First-principles data

DFT-r2SCAN predicts that Y2Ni4PdGa3 in P-4m2 has an orbital-resolved DOS at EF for Y 4d (eV⁻¹ per Y atom) of 0.51, an orbital-resolved DOS at EF for Ni 3d (eV⁻¹ per Ni atom) of 0.44, an orbital-resolved DOS at EF for Pd 4d (eV⁻¹ per Pd atom) of 0.26, an orbital-resolved DOS at EF for Ga 4s (eV⁻¹ per Ga atom) of 0.057 and an orbital-resolved DOS at EF for Ga 4p (eV⁻¹ per Ga atom) of 0.37. DFT-r2SCAN gives V5WRu2 in I4/mmm an orbital-resolved DOS at EF for V 3d (eV⁻¹ per V atom) of 0.67, an orbital-resolved DOS at EF for W 5d (eV⁻¹ per W atom) of 0.44 and an orbital-resolved DOS at EF for Ru 4d (eV⁻¹ per Ru atom) of 0.35. r2SCAN+rVV10 predicts that KTlAsSe3 in Pmmn has an orbital-resolved DOS at EF for Tl 6s (eV⁻¹ per Tl atom) of 0.024, an orbital-resolved DOS at EF for Tl 6p (eV⁻¹ per Tl atom) of 0.016, an orbital-resolved DOS at EF for As 4s (eV⁻¹ per As atom) of 0.053, an orbital-resolved DOS at EF for As 4p (eV⁻¹ per As atom) of 0.076 and an orbital-resolved DOS at EF for Se 4p (eV⁻¹ per Se atom) of 0.088. r2SCAN+rVV10 gives La6Sn2AsSe3 in C2/m an orbital-resolved DOS at EF for La 5d (eV⁻¹ per La atom) of 0.34, an orbital-resolved DOS at EF for La 4f (eV⁻¹ per La atom) of 0.057, an orbital-resolved DOS at EF for Sn 5s (eV⁻¹ per Sn atom) of 0.001, an orbital-resolved DOS at EF for Sn 5p (eV⁻¹ per Sn atom) of 0.21, an orbital-resolved DOS at EF for As 4s (eV⁻¹ per As atom) of 0.001 and an orbital-resolved DOS at EF for As 4p (eV⁻¹ per As atom) of 0.047. DFT-r2SCAN predicts that La2Pd9Ag in P4/mmm has an orbital-resolved DOS at EF for La 5d (eV⁻¹ per La atom) of 0.45, an orbital-resolved DOS at EF for La 4f (eV⁻¹ per La atom) of 0.026, an orbital-resolved DOS at EF for Pd 4d (eV⁻¹ per Pd atom) of 0.56 and an orbital-resolved DOS at EF for Ag 4d (eV⁻¹ per Ag atom) of 0.17. DFT-r2SCAN predicts that Sc3Au2Al in P4/mmm has an orbital-resolved DOS at EF for Sc 3d (eV⁻¹ per Sc atom) of 0.69, an orbital-resolved DOS at EF for Au 5d (eV⁻¹ per Au atom) of 0.085 and an orbital-resolved DOS at EF for Al 3p (eV⁻¹ per Al atom) of 0.17. DFT-r2SCAN predicts that La12Ir6Sn in Im-3 has an orbital-resolved DOS at EF for La 5d (eV⁻¹ per La atom) of 0.51, an orbital-resolved DOS at EF for La 4f (eV⁻¹ per La atom) of 0.036, an orbital-resolved DOS at EF for Ir 5d (eV⁻¹ per Ir atom) of 0.20, an orbital-resolved DOS at EF for Sn 5s (eV⁻¹ per Sn atom) of 0.002 and an orbital-resolved DOS at EF for Sn 5p (eV⁻¹ per Sn atom) of 0.051. r2SCAN+rVV10 predicts that Y4NiTe3 in Cmmm has an orbital-resolved DOS at EF for Y 4d (eV⁻¹ per Y atom) of 0.68, an orbital-resolved DOS at EF for Ni 3d (eV⁻¹ per Ni atom) of 0.36, an orbital-resolved DOS at EF for Te 5s (eV⁻¹ per Te atom) of 0.005 and an orbital-resolved DOS at EF for Te 5p (eV⁻¹ per Te atom) of 0.052. DFT-r2SCAN predicts that Pd5PtAl6 in Immm has an orbital-resolved DOS at EF for Pd 4d (eV⁻¹ per Pd atom) of 0.20, an orbital-resolved DOS at EF for Pt 5d (eV⁻¹ per Pt atom) of 0.26 and an orbital-resolved DOS at EF for Al 3p (eV⁻¹ per Al atom) of 0.29. DFT-r2SCAN predicts that CoNi2Bi2S2 in C2/m has an orbital-resolved DOS at EF for Co 3d (eV⁻¹ per Co atom) of 0.59, an orbital-resolved DOS at EF for Ni 3d (eV⁻¹ per Ni atom) of 0.23, an orbital-resolved DOS at EF for Bi 6s (eV⁻¹ per Bi atom) of 0.016, an orbital-resolved DOS at EF for Bi 6p (eV⁻¹ per Bi atom) of 0.28 and an orbital-resolved DOS at EF for S 3p (eV⁻¹ per S atom) of 0.14. DFT-r2SCAN predicts that FeNi3Rh in Cmcm has an orbital-resolved DOS at EF for Fe 3d (eV⁻¹ per Fe atom) of 0.51, an orbital-resolved DOS at EF for Ni 3d (eV⁻¹ per Ni atom) of 0.98 and an orbital-resolved DOS at EF for Rh 4d (eV⁻¹ per Rh atom) of 0.60. DFT-r2SCAN predicts that LaMg2AuIn in I4mm has an orbital-resolved DOS at EF for La 5d (eV⁻¹ per La atom) of 1.51, an orbital-resolved DOS at EF for La 4f (eV⁻¹ per La atom) of 0.14, an orbital-resolved DOS at EF for Au 5d (eV⁻¹ per Au atom) of 0.088, an orbital-resolved DOS at EF for In 5s (eV⁻¹ per In atom) of 0.044 and an orbital-resolved DOS at EF for In 5p (eV⁻¹ per In atom) of 1.25. DFT-r2SCAN predicts that Ti6Rh5Au in Immm has an orbital-resolved DOS at EF for Ti 3d (eV⁻¹ per Ti atom) of 1.23, an orbital-resolved DOS at EF for Rh 4d (eV⁻¹ per Rh atom) of 0.40 and an orbital-resolved DOS at EF for Au 5d (eV⁻¹ per Au atom) of 0.13. DFT-r2SCAN gives SrAcB12 in Fm-3m an orbital-resolved DOS at EF for Sr 4d (eV⁻¹ per Sr atom) of 0.10, an orbital-resolved DOS at EF for Ac 6d (eV⁻¹ per Ac atom) of 0.25, an orbital-resolved DOS at EF for Ac 5f (eV⁻¹ per Ac atom) of 0.058 and an orbital-resolved DOS at EF for B 2p (eV⁻¹ per B atom) of 0.042. DFT-r2SCAN predicts that BaPt4Ga6 in P-6m2 has an orbital-resolved DOS at EF for Ba 5d (eV⁻¹ per Ba atom) of 0.31, an orbital-resolved DOS at EF for Pt 5d (eV⁻¹ per Pt atom) of 0.27, an orbital-resolved DOS at EF for Ga 4s (eV⁻¹ per Ga atom) of 0.091 and an orbital-resolved DOS at EF for Ga 4p (eV⁻¹ per Ga atom) of 0.30. DFT-r2SCAN predicts that MgPd4In3 in I4/mmm has an orbital-resolved DOS at EF for Pd 4d (eV⁻¹ per Pd atom) of 0.20, an orbital-resolved DOS at EF for In 5s (eV⁻¹ per In atom) of 0.073 and an orbital-resolved DOS at EF for In 5p (eV⁻¹ per In atom) of 0.36. DFT-r2SCAN predicts that La2Pt3Ga in Fmmm has an orbital-resolved DOS at EF for La 5d (eV⁻¹ per La atom) of 0.66, an orbital-resolved DOS at EF for La 4f (eV⁻¹ per La atom) of 0.073, an orbital-resolved DOS at EF for Pt 5d (eV⁻¹ per Pt atom) of 0.20, an orbital-resolved DOS at EF for Ga 4s (eV⁻¹ per Ga atom) of 0.038 and an orbital-resolved DOS at EF for Ga 4p (eV⁻¹ per Ga atom) of 0.67. DFT-r2SCAN gives HfVW in Imma an orbital-resolved DOS at EF for Hf 5d (eV⁻¹ per Hf atom) of 1.18, an orbital-resolved DOS at EF for V 3d (eV⁻¹ per V atom) of 1.70 and an orbital-resolved DOS at EF for W 5d (eV⁻¹ per W atom) of 0.45. DFT-r2SCAN gives Ca3MgAl in Cmcm an orbital-resolved DOS at EF for Ca 3d (eV⁻¹ per Ca atom) of 0.57 and an orbital-resolved DOS at EF for Al 3p (eV⁻¹ per Al atom) of 0.75. DFT-r2SCAN predicts that La2Rh4GaSb3 in P-4m2 has an orbital-resolved DOS at EF for La 5d (eV⁻¹ per La atom) of 0.70, an orbital-resolved DOS at EF for La 4f (eV⁻¹ per La atom) of 0.077, an orbital-resolved DOS at EF for Rh 4d (eV⁻¹ per Rh atom) of 0.57, an orbital-resolved DOS at EF for Ga 4s (eV⁻¹ per Ga atom) of 0.045, an orbital-resolved DOS at EF for Ga 4p (eV⁻¹ per Ga atom) of 0.55 and an orbital-resolved DOS at EF for Sb 5s (eV⁻¹ per Sb atom) of 0.017. DFT-r2SCAN gives Ta2Cu3Ge in P6_3/mmc an orbital-resolved DOS at EF for Ta 5d (eV⁻¹ per Ta atom) of 1.67, an orbital-resolved DOS at EF for Cu 3d (eV⁻¹ per Cu atom) of 0.22, an orbital-resolved DOS at EF for Ge 4s (eV⁻¹ per Ge atom) of 0.022 and an orbital-resolved DOS at EF for Ge 4p (eV⁻¹ per Ge atom) of 0.16. DFT-r2SCAN gives ScPdB4 in Pbam an orbital-resolved DOS at EF for Sc 3d (eV⁻¹ per Sc atom) of 0.53, an orbital-resolved DOS at EF for Pd 4d (eV⁻¹ per Pd atom) of 0.48 and an orbital-resolved DOS at EF for B 2p (eV⁻¹ per B atom) of 0.20. DFT-r2SCAN gives LaSc4Cu5 in P4/mmm an orbital-resolved DOS at EF for La 5d (eV⁻¹ per La atom) of 1.15, an orbital-resolved DOS at EF for La 4f (eV⁻¹ per La atom) of 0.12, an orbital-resolved DOS at EF for Sc 3d (eV⁻¹ per Sc atom) of 0.73 and an orbital-resolved DOS at EF for Cu 3d (eV⁻¹ per Cu atom) of 0.097. DFT-r2SCAN predicts that Y2RuAl3 in P6_3/mmc has an orbital-resolved DOS at EF for Y 4d (eV⁻¹ per Y atom) of 0.57, an orbital-resolved DOS at EF for Ru 4d (eV⁻¹ per Ru atom) of 0.53 and an orbital-resolved DOS at EF for Al 3p (eV⁻¹ per Al atom) of 0.27.